First-principles data

- strontium molybdate (112)/silver(111) interface: r²SCAN+rVV10 metal–substrate distance 1.82 Å